Computed values

Q: What does r2SCAN+rVV10 give for the etch step H2O2(g) → OH (on the site's neighbour Si) + OH (on the site's own Si), with the surface's Si-Si parted (the first reaction of H2O2 near the Si-O back bond of (*O)2(*SiH)SiH; O inserted in two of its back bonds) on (100) silicon with a 2×1 dimer reconstruction and every dimer atom singly H-terminated (cell area 1.18 nm²) (remark: its k-points omit Γ, so the gap may be too wide)?
A: The theoretical Eg of the thin slab before reaction, surface states included is 1.78 eV, the theoretical thin-slab band gap including surface states at the transition state is 1.08 eV and the theoretical electronic gap of the thin slab model with surface-bound products, counting surface states is 1.78 eV.